| crystal | system | method | remark | surface stress along the 4.90 Å cell edge (tensile positive) [N/m] | transverse surface stress (90° to the 4.90 Å cell axis, tensile > 0) [N/m] | absolute off-diagonal component of the surface stress tensor, with one axis along the 4.90 Å cell edge [N/m] |
|---|---|---|---|---|---|---|
| a free-standing (011) film of 5 cation layers cut from non-polar orthorhombic (Pbcn) HfO2 | indexed on a 4.9 × 5.7 × 5.2 Å cell, bare | r2SCAN+rVV10 | not checked against measurements; it may have no barrier to the lower form; only metastable | 0.41 | 0.12 | 0.00 |